| Compound | Space group | Method | Result |
|---|---|---|---|
| orthorhombic Y$_{7}$Ir$_{2}$S$_{2}$ | Imm2 | r²SCAN | Y 4d projected DOS at the Fermi level (states/eV per Y atom) 0.64; Ir 5d projected DOS at the Fermi level (states/eV per Ir atom) 0.19; S 3p projected DOS at the Fermi level (states/eV per S atom) 0.025 |
| orthorhombic YCuGa | Pnma | r²SCAN | Y 4d projected DOS at the Fermi level (states/eV per Y atom) 0.73; Cu 3d projected DOS at the Fermi level (states/eV per Cu atom) 0.13; Ga 4s projected DOS at the Fermi level (states/eV per Ga atom) 0.021; Ga 4p projected DOS at the Fermi level (states/eV per Ga atom) 0.55 |
| hexagonal Ca$_{7}$Mg$_{6}$Si$_{14}$ | P6/mmm | r²SCAN | Ca 3d projected DOS at the Fermi level (states/eV per Ca atom) 0.17; Si 3p projected DOS at the Fermi level (states/eV per Si atom) 0.16 |
| hexagonal Ti$_{6}$AgSb$_{2}$ | P$\bar{6}$2m | r²SCAN | Ti 3d projected DOS at the Fermi level (states/eV per Ti atom) 1.06; Ag 4d projected DOS at the Fermi level (states/eV per Ag atom) 0.082; Sb 5s projected DOS at the Fermi level (states/eV per Sb atom) 0.004; Sb 5p projected DOS at the Fermi level (states/eV per Sb atom) 0.041 |
| tetragonal Hf$_{2}$TiIn | P4/mmm | r²SCAN | Hf 5d projected DOS at the Fermi level (states/eV per Hf atom) 0.39; Ti 3d projected DOS at the Fermi level (states/eV per Ti atom) 0.42; In 5s projected DOS at the Fermi level (states/eV per In atom) 0.014; In 5p projected DOS at the Fermi level (states/eV per In atom) 0.092 |
| orthorhombic Sc$_{6}$Co$_{2}$Sb | Immm | r²SCAN | Sc 3d projected DOS at the Fermi level (states/eV per Sc atom) 0.62; Co 3d projected DOS at the Fermi level (states/eV per Co atom) 0.37; Sb 5s projected DOS at the Fermi level (states/eV per Sb atom) 0.015; Sb 5p projected DOS at the Fermi level (states/eV per Sb atom) 0.068 |
| marcasite CrSb$_{2}$ | - | r²SCAN | Cr 3d projected DOS at the Fermi level (states/eV per Cr atom) 0.38; Sb 5s projected DOS at the Fermi level (states/eV per Sb atom) 0.007; Sb 5p projected DOS at the Fermi level (states/eV per Sb atom) 0.16 |
| trigonal Cr$_{5}$Se$_{6}$ | P$\bar{3}$1c | r²SCAN | Cr 3d projected DOS at the Fermi level (states/eV per Cr atom) 0.50; Se 4p projected DOS at the Fermi level (states/eV per Se atom) 0.18 |
| rhombohedral Sr$_{2}$Mg$_{2}$Zn$_{15}$ | R$\bar{3}$m | r²SCAN | Sr 4d projected DOS at the Fermi level (states/eV per Sr atom) 0.90; Zn 3d projected DOS at the Fermi level (states/eV per Zn atom) 0.008 |
| cubic ScMgPdZn | F$\bar{4}$3m | r²SCAN | Sc 3d projected DOS at the Fermi level (states/eV per Sc atom) 1.08; Pd 4d projected DOS at the Fermi level (states/eV per Pd atom) 0.17; Zn 3d projected DOS at the Fermi level (states/eV per Zn atom) 0.011 |
| cubic RhCuZnGa | F$\bar{4}$3m | r²SCAN | Rh 4d projected DOS at the Fermi level (states/eV per Rh atom) 0.64; Cu 3d projected DOS at the Fermi level (states/eV per Cu atom) 0.12; Zn 3d projected DOS at the Fermi level (states/eV per Zn atom) 0.012; Ga 4s projected DOS at the Fermi level (states/eV per Ga atom) 0.060; Ga 4p projected DOS at the Fermi level (states/eV per Ga atom) 0.44 |
| tetragonal ScHfZnAl | P4mm | r²SCAN | Sc 3d projected DOS at the Fermi level (states/eV per Sc atom) 0.68; Hf 5d projected DOS at the Fermi level (states/eV per Hf atom) 0.46; Zn 3d projected DOS at the Fermi level (states/eV per Zn atom) 0.008; Al 3p projected DOS at the Fermi level (states/eV per Al atom) 0.072 |
| triclinic AgGa$_{6}$Al | P$\bar{1}$ | r²SCAN | Ag 4d projected DOS at the Fermi level (states/eV per Ag atom) 0.058; Ga 4s projected DOS at the Fermi level (states/eV per Ga atom) 0.077; Ga 4p projected DOS at the Fermi level (states/eV per Ga atom) 0.28; Al 3p projected DOS at the Fermi level (states/eV per Al atom) 0.22 |
| Pt2GaAl3 | Pmc21 | r²SCAN | Pt 5d projected DOS at the Fermi level (states/eV per Pt atom) 0.20; Ga 4s projected DOS at the Fermi level (states/eV per Ga atom) 0.092; Ga 4p projected DOS at the Fermi level (states/eV per Ga atom) 0.21; Al 3p projected DOS at the Fermi level (states/eV per Al atom) 0.22 |
| hexagonal CaPt$_{2}$Zn$_{3}$ | P6/mmm | r²SCAN | Ca 3d projected DOS at the Fermi level (states/eV per Ca atom) 0.24; Pt 5d projected DOS at the Fermi level (states/eV per Pt atom) 0.20; Zn 3d projected DOS at the Fermi level (states/eV per Zn atom) 0.011 |
| tetragonal Fe$_{3}$NiAl$_{4}$ | P4/mmm | r²SCAN | Fe 3d projected DOS at the Fermi level (states/eV per Fe atom) 0.45; Ni 3d projected DOS at the Fermi level (states/eV per Ni atom) 0.32; Al 3p projected DOS at the Fermi level (states/eV per Al atom) 0.13 |